Simulation summary

crystal, space group, system, method, remark, "relaxed cleavage energy (sum over both faces, 1×1 cell) [J/m²]"
Al2O3, R-3c, "cleavage on the (10-14) plane, corundum-type structure, a cut that shares one atomic plane's atoms between the two sides, with O outermost on both sides", PBEsol on rescaled r²SCAN geometries, not checked against measurements, 4.49